Within r2SCAN+rVV10, rhombohedral yttrium tin selenide (Y2SnSe) (No. 166) is found to have an interband ε2 (3 eV) of 8.7 and an interband ε2 (5 eV) of 7.5.
PdCu5Al6 (Cmmm) was studied in r²SCAN, where its states at the Fermi level per eV per atom of its element (Pd 4d) equals 0.085, its states at the Fermi level per eV per atom of its element (Cu 3d) equals 0.045 and its states at the Fermi level per eV per atom of its element (Al 3p) equals 0.13.
Within r2SCAN+rVV10, TlReCl4 (P-1) is found to have a band centre from the valence band top (filled shells, Cl 3p) of -3.16 eV.
tetragonal Er-Mg-Sn compound ErMgSn (No. 139) was studied in r²SCAN, where its interband ε2 (3 eV) equals 14 and its interband ε2 (5 eV) equals 8.0.
Within r2SCAN+U+rVV10, rhombohedral Br6GeMnTl2 (No. 148) is found to have an electron density of states mass of 0.99 m_e, an effective density of conduction states at 300 K of 2.5e+19 per cm³, a distance to the next conduction band of its spin of 0.44 eV, a hole mass of 1.3 m_e, a hole density of states mass of 1.7 m_e and an effective density of valence states at 300 K of 5.5e+19 per cm³.
rhombohedral Mg-Pd-Ag compound Mg4Pd3Ag (No. 166) was studied in r²SCAN, where its colour CIELAB (L*) equals 86, its colour CIELAB (a*) equals 7, its colour CIELAB (b*) equals 17 and its colour CIELAB (C*) equals 18.
Within r2SCAN+rVV10, trigonal indium antimonide (In3Sb2) (No. 164) is found to have a band centre from the Fermi level (filled shells, Sb 5p) of -3.18 eV.
ErPd2Si (Pnma) was studied in r²SCAN, where its unscreened plasma energy of free electrons equals 2.54 eV, its least unscreened plasma energy over polarisations equals 2.06 eV, its lowest plasmon equals 15.63 eV, its sunlight absorbed by an opaque piece equals 46 %, its daylight through a 10 nm film equals 24 % and its width of hyperbolic range equals 0.00 eV.
Within r²SCAN, tetragonal strontium palladium indium antimonide (Sr2Pd4In3Sb) (No. 115) is found to have an absorption of a small sphere in water (400 to 700 nm) of 35 μm²/μm³ and an absorption of a small sphere in water (700 to 1350 nm) of 3.9 μm²/μm³.
Within r2SCAN+U, monoclinic lanthanum cobalt iridium oxide (La2CoIrO6) (No. 14) is found to have a Curie temperature of 53 K, a mean field temperature of 74 K, a Curie Weiss temperature of 44 K, a magnon bandwidth of 55 meV, a spin wave stiffness of 53 meV Å² and an exchange stiffness of 0.68 pJ/m.
Within HSE, cubic lithium indium chromium chloride (LiIn2CrCl6) (No. 225) is found to have a calculated band gap of 2.58 eV.
Within r²SCAN, Sb-121 Mossbauer data on orthorhombic CuSSb (No. 62) is found to have an isomer shift against InSb (Sb) of -1.99 mm/s, a quadrupole coupling (Sb) of -11.08 mm/s, a field gradient Vzz (Sb) of 25.3 ×10²¹ V/m² and a field gradient's asymmetry (Sb) of 0.67.
C6H4N2O4 (P21/c) was studied in r2SCAN+rVV10, where its electron mass (along b) equals 1.4 m_e and its electron mass (along a) equals 3.7 m_e.
Within r2SCAN+rVV10, Zn2PdCl8 (C2/m) is found to have a calculated band gap of 1.35 eV.
triclinic Cu2O24P6TiV3 (No. 1) was studied in r2SCAN+U, where its states at the Fermi level equals 0.18 per eV per atom.
tetragonal platinum tin antimonide (Pt5SnSb) (No. 123) was studied in r²SCAN, where its calculated band gap with spin-orbit coupling equals 0.00 eV.
Within r²SCAN, monoclinic niobium oxide (Nb6O) (No. 12) is found to have a states at the Fermi level of 0.62 per eV per atom.
orthorhombic calcium tin sulfide (Ca3Sn2S7) (No. 55) was studied in r²SCAN, where its electron effective mass equals 0.23 electron masses.
Within r2SCAN+U, BaCr2O4 (Pmmn) is found to have an elastic constant (C11) of 224 GPa, an elastic constant (C12) of 60.1 GPa, an elastic constant (C13) of 80.2 GPa, an elastic constant (C22) of 276 GPa, an elastic constant (C23) of 67.5 GPa and an elastic constant (C33) of 245 GPa.
tetragonal lanthanum titanium rhodium silicide (La2TiRh4Si3) (No. 115) was studied in r²SCAN, where its reflectance (450 nm) equals 46 %, its reflectance (550 nm) equals 51 %, its reflectance (633 nm) equals 45 % and its reflectance (650 nm) equals 46 %.
Within r²SCAN, tetragonal Bi3GeIn12 (No. 123) is found to have a permittivity at 633 nm (ε1) of -29 and a permittivity at 633 nm (ε2) of 23.
Within r²SCAN, hexagonal titanium manganese silicide (TiMnSi) (No. 189) is found to have a volume of 14.3 Å³ per atom.
Within r2SCAN+rVV10 shifted to the HSE06 gap, triclinic KRbSSe2Sn (No. 2) is found to have an onset of direct absorption at 1 per μm of 3.04 eV, a calculated onset above band gap of 0.14 eV, an onset of direct absorption at 10 per μm of 3.48 eV, a direct absorption at 589 nm of 0.00 per μm and an efficiency of an ideal solar cell 0.5 μm thick by direct absorption of 4.0 %.
Within r²SCAN, tetragonal Pd-Au-Al compound Pd2AuAl2 (No. 127) is found to have a quadrupole coupling size (Al) of 8.72 MHz and a highest NQR line (Al) of 2.37 MHz.